Computed values

- ordered Hg0.5Zn0.5Te (P-4m2), neutral interstitial zinc (Zn_i), 32-atom simulation cell: GGA-PBEsol maximum displacement of a host atom from its unrelaxed position 0.109 Å
- NbAl12 (Im-3), neutral B interstitial, 26-atom cell: GGA-PBEsol maximum displacement of a host atom from its unrelaxed position 0.319 Å
- MgLi11 (P-6m2), neutral boron interstitial (B_i), 48-atom simulation cell: GGA-PBEsol maximum displacement of a host atom from its unrelaxed position 0.112 Å
- Al6NbTi (C2/m), neutral hydrogen interstitial (H_i), 24-atom simulation cell: GGA-PBEsol maximum displacement of a host atom from its unrelaxed position 0.083 Å
- Chevrel-phase SnMo6S8, neutral hydrogen interstitial (H_i), 30-atom simulation cell: GGA-PBE maximum displacement of a host atom from its unrelaxed position 0.348 Å
- MoSeTe (P-3m1), neutral oxygen interstitial (O_i), 24-atom simulation cell: rev-vdW-DF2 maximum displacement of a host atom from its unrelaxed position 0.378 Å
- LaAuAl3 (I4mm), neutral La interstitial, 25-atom cell: GGA-PBE maximum displacement of a host atom from its unrelaxed position 0.810 Å
- Ga2Sc2YN5 (R-3m), neutral hydrogen interstitial (H_i), 30-atom simulation cell: GGA-PBEsol maximum displacement of a host atom from its unrelaxed position 0.277 Å
- Ti4C3N (Pm-3m), neutral interstitial carbon (C_i), 32-atom simulation cell: GGA-PBEsol maximum displacement of a host atom from its unrelaxed position 0.421 Å
- InAl2As2Sb (Imm2), neutral H interstitial, 30-atom cell: r²SCAN maximum displacement of a host atom from its unrelaxed position 0.462 Å
- SnGeO4 (P21/c), neutral O vacancy (next to 1 Ge and 2 Sn), 24-atom cell: GGA-PBE (remark: doubtful) maximum displacement of a host atom from its unrelaxed position 0.528 Å
- Cu (Fm-3m), neutral H interstitial, 27-atom cell: GGA-PBEsol maximum displacement of a host atom from its unrelaxed position 0.039 Å
- ordered Hf0.5Zr0.25Ti0.25O2 (Pm), neutral interstitial titanium (Ti_i), 24-atom simulation cell: GGA-PBEsol maximum displacement of a host atom from its unrelaxed position 0.203 Å
- ordered WS1.75Se0.25 (P3m1), neutral interstitial sulfur (S_i), 48-atom simulation cell: PBE+D3(BJ) maximum displacement of a host atom from its unrelaxed position 1.550 Å
- CuPt-ordered InP0.5As0.5, neutral interstitial phosphorus (P_i), 28-atom simulation cell: GGA-PBEsol maximum displacement of a host atom from its unrelaxed position 1.155 Å
- B2 cesium iodide, neutral interstitial cesium (Cs_i), 32-atom simulation cell: GGA-PBE maximum displacement of a host atom from its unrelaxed position 1.333 Å
- Tl (thallium) (P63/mmc), neutral boron interstitial (B_i), -1% biaxial strain in the (0001) plane, 36-atom supercell: GGA-PBE maximum displacement of a host atom from its unrelaxed position 0.073 Å
- FeB-type titanium monosilicide (Pnma), neutral oxygen interstitial (O_i), 32-atom simulation cell: GGA-PBEsol maximum displacement of a host atom from its unrelaxed position 0.193 Å
- WSSe (P-6m2), neutral interstitial selenium (Se_i), 24-atom simulation cell: PBE+D3(BJ) (remark: doubtful: the cells may differ in a second way, such as a distortion that only some of them made, so their differences needn't come from the stated change) maximum displacement of a host atom from its unrelaxed position 0.963 Å
- WTaTe4 (P-6m2), neutral interstitial tellurium (Te_i), 24-atom simulation cell: rev-vdW-DF2 maximum displacement of a host atom from its unrelaxed position 0.435 Å
- Zr3CN (R32), neutral Zr interstitial, 30-atom cell: GGA-PBEsol maximum displacement of a host atom from its unrelaxed position 1.141 Å
- NbHf3O8 (Pmm2), neutral oxygen vacancy (VO) (site 4 of 6), 24-atom simulation cell: GGA-PBEsol maximum displacement of a host atom from its unrelaxed position 0.274 Å
- ordered Ga0.5Al3.5N3P (P1), neutral interstitial aluminum (Al_i), 32-atom simulation cell: GGA-PBE maximum displacement of a host atom from its unrelaxed position 0.816 Å
- MgO (magnesium oxide) (R-3m), neutral lithium interstitial (Li_i), -2.4% biaxial strain in the (111) plane, 32-atom supercell: GGA-PBE maximum displacement of a host atom from its unrelaxed position 0.255 Å
- ordered In0.4Ga0.6Sb (Cm), neutral interstitial gallium (Ga_i), 30-atom simulation cell: r²SCAN maximum displacement of a host atom from its unrelaxed position 0.123 Å
- ZrCdN2 (R-3m), neutral copper interstitial (Cu_i), 28-atom simulation cell: GGA-PBEsol maximum displacement of a host atom from its unrelaxed position 0.480 Å
- Y3Cs3N2 (P-62m), neutral cesium vacancy (VCs), 24-atom simulation cell: GGA-PBE maximum displacement of a host atom from its unrelaxed position 0.528 Å
- Sn6GeSi5 (P1), neutral lithium interstitial (Li_i), 24-atom simulation cell: r²SCAN maximum displacement of a host atom from its unrelaxed position 0.095 Å
- NaCuO2 (Cmcm), neutral O vacancy, 32-atom cell: GGA-PBEsol maximum displacement of a host atom from its unrelaxed position 0.165 Å
- wurtzite AlN (P63mc), neutral N interstitial, 36-atom cell: GGA-PBEsol maximum displacement of a host atom from its unrelaxed position 0.618 Å
- Pt2MoSi3 (Pmc21), neutral boron interstitial (B_i), 24-atom simulation cell: GGA-PBEsol maximum displacement of a host atom from its unrelaxed position 0.401 Å
- ε-gallium selenide, neutral interstitial selenium (Se_i), 32-atom simulation cell: PBE+D3(BJ) maximum displacement of a host atom from its unrelaxed position 0.921 Å